Q: What does r2SCAN on HSE06 geometries give for the N_Si-B_Si complex in silicon (Si) (charge -1, spin 1/2, about C3v symmetry, nucleus: Si with 4 Si at 2.36 to 2.39 Å, 8.16 Å from the atom with the most spin, mean of 6 alike) (remark: sensitive to the k-mesh)?
A: The net spin on the atom (in its Voronoi cell) is 0.002 electrons.

Task: estimate the HSE06 result for the Fᵢ-Ge_Si complex in alpha-quartz silicon dioxide in P3₂21, #154 (charge 0, spin 1/2, about C1 symmetry, nucleus: Si with 4 O at 1.60 to 1.67 Å, 1.67 Å from the atom with the most spin) (remark: HSE06, which gave the structure, may spread the hole too far).
Answer: net spin on the atom (in its Voronoi cell) -0.005 electrons, net s spin on the atom (in its PAW sphere) -0.003 electrons, net p spin on the atom (in its PAW sphere) -0.007 electrons and net d spin on the atom (in its PAW sphere) 0.002 electrons

Q: What does PBEsol on HSE06 geometries give for interstitial Co in 4H-SiC in P63mc (4H polytype, charge +1, spin 1, about C3v symmetry, nucleus: Si with 4 C at 1.87 to 1.88 Å, 3.96 Å from the atom with the most spin, mean of 3 alike)?
A: The net spin on the atom (in its Voronoi cell) is 0.019 electrons.

Q: What does r2SCAN on HSE06 geometries give for the point defect Nᵢ in α-aluminium oxide in R3̄c, #167 (charge 0, spin 1/2, about C1 symmetry, nucleus: O with 4 Al at 1.83 to 2.08 Å, 2.35 Å from the atom with the most spin)?
A: The net spin on the atom (in its Voronoi cell) is 0.033 electrons.

Task: estimate the PBEsol on HSE06 geometries result for the Vac_O-Vac_O complex in monoclinic hafnium dioxide (charge -1, spin 1/2, on the O site with 4 Hf at a mean 2.20 Å and the O site with 4 Hf at a mean 2.20 Å, about Ci symmetry, nucleus: Hf with 6 O at 2.05 to 2.26 Å, 3.42 Å from the atom with the most spin, mean of 2 alike).
Answer: net spin on the atom (in its Voronoi cell) 0.020 electrons

Q: What does PBEsol on HSE06 geometries give for the point defect Vac_Si in beta-silicon nitride in P6₃/m, #176 (charge -3, spin 1/2, about Cs symmetry, nucleus: Si with 4 N at 1.65 to 1.78 Å, part of the defect, 1.65 Å from the atom with the most spin)?
A: The net spin on the atom (in its Voronoi cell) is 0.008 electrons.

Task: estimate the PBEsol on HSE06 geometries result for the Vac_O-F_O complex in monoclinic ordered Hf₀.₅Zr₀.₅O₂ in Pc, #7 (polar orthorhombic phase, Hf and Zr in alternate (001) planes, charge 0, spin 1/2, on the O site with 2 Hf and 1 Zr at a mean 2.11 Å and the O site with 2 Hf and 2 Zr at a mean 2.19 Å, about C1 symmetry, nucleus: Zr with 7 O at 2.03 to 2.30 Å, 3.56 Å from the atom with the most spin).
Answer: net spin on the atom (in its Voronoi cell) 0.007 electrons

Task: estimate the DD-PBE0 on HSE06 geometries result for a vacancy of La next to a vacancy of O in hexagonal La2O3 in P-3m1 (charge -2, spin 1/2, on the O site with 4 La at a mean 2.39 Å, about Cs symmetry, nucleus: La with 6 O at 2.35 to 2.66 Å, 4.02 Å from the atom with the most spin, mean of 2 alike).
Answer: net spin on the atom (in its Voronoi cell) 0.215 electrons

Q: What does r2SCAN on HSE06 geometries give for the point defect Cu_Zr in monoclinic zirconium oxide (charge +2, spin 3/2, about C1 symmetry, nucleus: Cu with 4 O at 1.80 to 1.84 Å, part of the defect, 1.84 Å from the atom with the most spin) (remark: a lower, rearranged state exists; the ground state is unsure)?
A: The net spin on the atom (in its Voronoi cell) is 0.038 electrons.

Q: What does HSE06 give for the point defect O_P in indium(III) phosphide (InP) (charge 0, spin 1/2, about Td symmetry, nucleus: In with 4 P at 2.56 to 2.58 Å, 6.38 Å from the atom with the most spin, mean of 12 alike)?
A: The net spin on the atom (in its Voronoi cell) is 0.008 electrons, the net s spin on the atom (in its PAW sphere) is 0.003 electrons, the net p spin on the atom (in its PAW sphere) is 0.004 electrons and the net d spin on the atom (in its PAW sphere) is 0.001 electrons.

Q: What does PBEsol on HSE06 geometries give for the Hᵢ-C_Si complex in zinc-blende Si₀.₅Ge₀.₅ (an ordered alloy, charge 0, spin 1/2, about C3v symmetry, nucleus: Si with 4 Ge at 2.39 to 2.40 Å, 5.81 Å from the atom with the most spin, mean of 3 alike)?
A: The net spin on the atom (in its Voronoi cell) is 0.025 electrons.

Task: estimate the r2SCAN on HSE06 geometries result for Al on Si's site in HfSiO4 in I41/amd (charge 0, spin 1/2, about Cs symmetry, nucleus: Al with 4 O at 1.70 to 1.82 Å, part of the defect, 1.82 Å from the atom with the most spin) (remark: a lower, rearranged state exists).
Answer: net spin on the atom (in its Voronoi cell) -0.009 electrons

Task: estimate the HSE06 result for the Vac_Al-O_N complex in aluminum nitride (AlN) (charge -1, spin 1/2, about C1 symmetry, nucleus: Al with 4 N at 1.87 to 1.89 Å, 1.88 Å from the atom with the most spin).
Answer: net spin on the atom (in its Voronoi cell) 0.003 electrons, net s spin on the atom (in its PAW sphere) -0.003 electrons, net p spin on the atom (in its PAW sphere) -0.004 electrons and net d spin on the atom (in its PAW sphere) 0.005 electrons

Task: estimate the r2SCAN on HSE06 geometries result for the Hᵢ-Vac_C complex in diamond (carbon) (charge -1, spin 1, about C3v symmetry, nucleus: C with 3 C at 1.49 to 1.50 Å, with the most spin, mean of 3 alike).
Answer: net spin on the atom (in its Voronoi cell) 0.489 electrons

Q: What does HSE06 give for the point defect B_Ge in α-quartz germanium oxide (charge 0, spin 1/2, about C1 symmetry, nucleus: Ge with 4 O at 1.73 to 1.78 Å, 1.78 Å from the atom with the most spin)?
A: The net spin on the atom (in its Voronoi cell) is -0.006 electrons, the net s spin on the atom (in its PAW sphere) is -0.007 electrons, the net p spin on the atom (in its PAW sphere) is -0.014 electrons and the net d spin on the atom (in its PAW sphere) is 0.007 electrons.

Q: What does HSE06 give for a vacancy of Ge next to a vacancy of Ge in diamond-cubic Ge in Fd-3m (at the measured lattice, charge -2, spin 1, about C2h symmetry, nucleus: Ge with 4 Ge at 2.45 to 2.46 Å, 6.71 Å from the atom with the most spin, mean of 2 alike) (remark: the ground state is unsure; probably depends on the cell's size)?
A: The net spin on the atom (in its Voronoi cell) is 0.013 electrons, the net s spin on the atom (in its PAW sphere) is 0.003 electrons and the net p spin on the atom (in its PAW sphere) is 0.005 electrons.

Task: estimate the r2SCAN on HSE06 geometries result for the Li_Zn-F_O complex in monoclinic IGZO (InGaZnO₄) in P2/m, #10 (Ga and Zn ordered in rows, charge +1, spin 1/2, on the O site with 3 In and 1 Zn at a mean 2.12 Å, about Cs symmetry, nucleus: F with 1 Li at 2.08 Å and 3 In at 2.28 to 2.32 Å, part of the defect, 2.83 Å from the atom with the most spin).
Answer: net spin on the atom (in its Voronoi cell) 0.003 electrons